DFT results

amorphous 2:3:1 indium-gallium-zinc oxide, Ga atom (bonded to 5 O; 2.99 Å from the defect) at interstitial H (charge -1; as H on metal; nearest metals Ga at 1.6 Å, Zn at 1.7 Å, Ga at 2.5 Å, Ga at 3.0 Å and In at 3.0 Å) by r2SCAN (remark: such values missed their lab check; a learned potential made the glass; usually not the lowest form at this charge; includes a lasting rearrangement of the glass) → ⁷¹Ga quadrupolar coupling constant C_Q -8.8 MHz, quadrupole asymmetry parameter η 0.59
Ag (Fm-3m), W on Ag's site by r2SCAN → local magnetic moment on the solute atom 2.3 Bohr magnetons, ΔM_tot (defective minus pristine cell) 3.0 Bohr magnetons
surface reaction Rh(cyclo[CCHCHCHCH])(C2H4)2_ads → Rh(C2H4)2_ads + cyclo[CCHCHCHCH]_ads on Rh(111) by r2SCAN+rVV10//rev-vdW-DF2 (remark: this method puts whole depositions too far uphill; the slab's lower magnetic state isn't used) → reaction energy with each species adsorbed separately 0.51 eV
β-ZrF4 (100) surface, reaction Zr(NH2)* + 3 F* → Zr vacancy + ZrF3(NH2)(g) at a top Zr atom (originally bonded to 6 F), 1.54 nm^2 surface supercell by RPBE//r2SCAN+rVV10 (remark: not checked against measurements) → energy to desorb the etch product 0.92 eV
exchange reaction TaI5(g) + Zn(C2H5)2(g) → Ta(C2H5)I4(g) + Zn(C2H5)I(g) by ωB97X-D3(BJ) → newly formed Ta–C bond distance in product 1 2.14 Å, Mayer bond order (MBO) of the newly formed Ta–C bond in the first product 1.07, q_Hirshfeld(Ta) in product 1 0.43 e, interatomic distance R(Zn-I) of the newly created bond in the second product 2.42 Å, Zn–I Mayer bond order in the second product (new bond) 1.10, Hirshfeld charge at the Zn center of the second product 0.45 e
interstitial H in amorphous In-Zn oxide (In:Zn = 1:5) by r2SCAN (remark: a learned potential made the glass; not checked against measurements) → site-to-site spread (SD) of the lowest single-hop O–O proton transfer barrier, q = +1 0.20 eV
CH3CNCH3* dissociation to CH3NCCH2* + H* on Si-terminated RhSi(011), a MnP-type structure indexed with b < a < c by harmonic transition-state theory on r2SCAN+rVV10//rev-vdW-DF2 (remark: the same calculation in rev-vdW-DF2 missed its lab check on barriers) → log10 of the forward rate coefficient in s⁻¹ at 200 °C 0.1, log10 of the forward rate coefficient in s⁻¹ at 300 °C 2.2, log10 of the forward rate coefficient in s⁻¹ at 400 °C 3.7, log₁₀(k_−1/s⁻¹), reverse step, per site with θ = 1 for each reacting adsorbate, T = 300 °C 4.9
polar orthorhombic (Pca21) ZrO2 with Gd on 12.5% of the cation sites and Ta on 12.5% of the cation sites, stress-free, one quasi-random Zr24Gd4Ta4O64 cell, single domain, axis 1 the long one and 3 along the polarization as counted from fluorite by r2SCAN+rVV10 (remark: not checked against measurements) → stiffness matrix element C44 82 GPa, stiffness matrix element C55 78 GPa, stiffness matrix element C66 117 GPa
SiOCH model surface of methylated a-SiO2 (2.8 Si-CH3/nm², 1.4 OH/nm²), inhibitor layer of (dimethylamino)dimethyl(octyl)silane (bound by SiMe2(nOct)(NMe2) + H* → SiC10H23* + C2H7N), simulation cell cross-section 1.45 nm² by rev-vdW-DF2//r2SCAN+rVV10 (remark: r2SCAN+rVV10 missed its lab check on layers' densities and losses; one more molecule would fit; one patch of a glass that a learned potential made; the slab may have a lower form) → ΔE per molecule added, θ = 0 → 0.7 nm⁻² -1.21 eV, ΔE per molecule added, θ = 0.7 → 1.4 nm⁻² -0.12 eV
one Li adatom on free-standing graphene with an isolated C vacancy at a biaxial tensile strain of 2% by r2SCAN+rVV10 (remark: not checked against measurements) → energy barrier for passing through the monolayer from the landing site 2.39 eV
gaseous SiH2(AsH3) by PBE0-D3(BJ) (remark: a species has a lower, rearranged form) → R(Si-H), central atom-ligand 1.526 Å, R(Si-As), central atom-ligand 2.419 Å, q(Si) of the central atom, IAO -0.12 e, q(Si) of the central atom from Bader analysis 1.29 e
Ni-terminated δ-Ni2Si(001) with a flat, clean surface, cut leaving the top layer 0.64 Å over a (Si) layer, smallest surface repeat unit by PBEsol + Boltzmann transport (remark: the same calculation in r2SCAN missed its lab check on pure metals) → diffusivity of surface scattering, 1 - p (0 if perfectly specular) 0.187, ⟨Δρ·d⟩ per surface, average over current directions, thick film 3.41 μΩ cm nm, (ρ_film − ρ_0)·t/2 for a thick film with two identical surfaces, j ∥ [010] 3.87 μΩ cm nm, (ρ_film − ρ_0)·t/2 for a thick film with two identical surfaces, j ∥ [100] 2.94 μΩ cm nm, surface diffuseness 1 − p of the unrelaxed structure (0 = fully specular) 0.173, Δρ·d per surface, thick-film limit, p = 0 18.23 μΩ cm nm